Calculated properties

| Formula | Case | Functional | Remark | Result |
|---|---|---|---|---|
| the aqueous cleavage of the Si-Si bond of Si(SiH3)3-SiH3 (a cluster model of silicon) by F⁻ | 3 further explicit waters, etchant at 1 mol/L, direct path with no adduct | r²SCAN-D4/SMD//B3LYP-D4 | this method missed its lab check; the change with temperature is unreliable | log10 k (Eyring, per bond, k in s⁻¹, 80 °C, 1 M etchant) -8.3 |
| Si–O bond cleavage in Si(OSiH₃)₂F-OSiH₃ (SiO₂ cluster model) by HF with HCl in aqueous solution | 3 further explicit waters, etchant at 1 mol/L, its parts already together, associative path | r²SCAN-D4/SMD//B3LYP-D4 | this method missed its lab check; the change with temperature is unreliable | log10 of the Eyring rate constant per bond (s⁻¹) at 80 °C and 1 M preassociated etchant 2.0 |
| aqueous cleavage of the Si-F bond of Si(OSiH3)3-F (a cluster model of fluorinated SiO2) by NH3 | 3 further explicit waters, etchant at 1 mol/L, associative path | r²SCAN-D4/SMD//B3LYP-D4 | this method missed its lab check; the change with temperature is unreliable | log10 k (Eyring, per bond, k in s⁻¹, 80 °C, 1 M etchant) -1.8 |
| cleavage of the Si–O bond in the borosilicate glass model cluster Si(OH)₃-OB(OH)₂ by aqueous H₃PO₄ | 3 further explicit waters, etchant at 1 mol/L, associative path | r²SCAN-D4/SMD//B3LYP-D4 | this method missed its lab check; the change with temperature is unreliable | log10 k (Eyring, per bond, k in s⁻¹, 80 °C, 1 M etchant) 3.5; log10 k (Eyring, per bond, k in s⁻¹, 160 °C, 1 M etchant) 3.1 |
| the aqueous cleavage of the Y-O bond of Y(OH)2(H2O)-OSi(OH)3 (a cluster model of a silicate of Y) by H2O2 (keeping its O-O bond) | 3 further explicit waters, etchant at 1 mol/L, a path on which the metal first binds the new group | r²SCAN-D4/SMD//B3LYP-D4 | this method missed its lab check; the change with temperature is unreliable; the metal has fewer neighbors than in many solids, so may react far more easily than its film; the metal may hold too few waters; ωB97M-V's barriers on metals are below measured ones; forms with a further bridge, which can be much lower, were left out | log10 k (Eyring, per bond, k in s⁻¹, 80 °C, 1 M etchant) 4.7 |
| the aqueous cleavage of the Ga-O bond of Ga(OH)F(H2O)-OGa(OH)2(H2O) (a cluster model of Ga2O3) by HCl | 3 further explicit waters, etchant at 1 mol/L, its parts already together, a path on which the metal first binds the new group | r²SCAN-D4/SMD//B3LYP-D4 | this method missed its lab check; the change with temperature is unreliable; the metal has fewer neighbors than in many solids, so may react far more easily than its film; the metal may hold too few waters; ωB97M-V's barriers on metals are below measured ones; forms with a further bridge, which can be much lower, were left out | log10 of the Eyring rate constant per bond (s⁻¹) at 80 °C and 1 M preassociated etchant 6.7 |
| splitting of the silicon–hydrogen bond of Si(OSiH₃)(SiH₃)₂–H (a cluster mimicking the native oxide film on silicon) by HF₂⁻ in water | 3 further explicit waters, etchant at 1 mol/L, associative path | ωB97M-V/C-PCM//B3LYP-D4 | this method missed its lab check; the change with temperature is unreliable; rough, as its top isn't a saddle | log10 k (Eyring, per bond, k in s⁻¹, 80 °C, 1 M etchant) -2.2 |
| In–N bond cleavage in InCl₂(H₂O)-NH₂ (a cluster model of InN) by HBr in aqueous solution | 3 further explicit waters, etchant at 1 mol/L, its parts already together, a path on which the metal first binds the new group | r²SCAN-D4/SMD//B3LYP-D4 | this method missed its lab check; the change with temperature is unreliable; the metal has fewer neighbors than in many solids, so may react far more easily than its film; the metal may hold too few waters; ωB97M-V's barriers on metals are below measured ones | log10 of the Eyring rate constant per bond (s⁻¹) at 80 °C and 1 M preassociated etchant 5.2 |